Simulation summary

GGA-PBEsol gives a neutral vacant silver site in AgMnBr3 (space group C2/m) (30-atom cell) a total spin magnetic moment of the cell of 29 μB and a largest atomic spin magnetic moment of 4.381 μB.
GGA-PBEsol gives germanium substituting for bismuth in Mg2BiPO6 (space group Cmcm) (1 in 4) a total spin magnetic moment of the cell of 1 μB and a largest atomic spin magnetic moment of 0.189 μB.
r²SCAN gives rhenium substituting for tungsten in cubic WO3 (11.1% Re) (remark: doubtful) a total spin magnetic moment of the cell of 0.332 μB and a largest atomic spin magnetic moment of 0.052 μB.
SOGGA predicts that fluorine substituting for oxygen (site 6 of 12) in γ-CuMoO4 (1 in 24) has a total spin magnetic moment of the cell of 3 μB and a largest atomic spin magnetic moment of 0.553 μB.
r²SCAN gives Ta substituting for W in a sheet of Ag2WSe4 (1 in 4) (remark: doubtful) a total spin magnetic moment of the cell of 0.500 μB and a largest atomic spin magnetic moment of 0.052 μB.
r2SCAN+D4 gives oxygen substituting for nitrogen in orthorhombic KCN (space group Pmmn) (1 in 8) a total spin magnetic moment of the cell of 1 μB and a largest atomic spin magnetic moment of 0.193 μB.
r2SCAN+rVV10 predicts that a neutral Si vacancy in Tl2MnSiSe4 (space group I-42m) (32-atom cell) (remark: not the ground state) has a total spin magnetic moment of the cell of 16 μB and a largest atomic spin magnetic moment of 4.312 μB.
r²SCAN predicts that carbon substituting for oxygen (site 3 of 8) in SiO2 (space group P1) (1 in 32) has a total spin magnetic moment of the cell of 2 μB and a largest atomic spin magnetic moment of 0.875 μB.
r²SCAN predicts that rhenium substituting for tantalum in Sr2ScTaO6 (space group C2/m) (1 in 4) has a total spin magnetic moment of the cell of 2 μB.
GGA-PBEsol predicts that nitrogen substituting for oxygen in RaSrNiWO6 (space group F-43m) (1 in 24) (remark: not the ground state; doubtful: the moment doesn't fit the electron count, so bands are partly filled on this k-mesh) has a total spin magnetic moment of the cell of 7.667 μB and a largest atomic spin magnetic moment of 1.633 μB.
GGA-PBEsol gives vanadium substituting for chromium in SrCrO4 (space group I4_1/a) (1 in 4) a total spin magnetic moment of the cell of 1 μB and a largest atomic spin magnetic moment of 0.176 μB.
GGA-PBEsol gives tellurium substituting for copper (site 1 of 2) in Cu3PS4 (space group Pmn2_1) (1 in 12) a total spin magnetic moment of the cell of 0.998 μB and a largest atomic spin magnetic moment of 0.264 μB.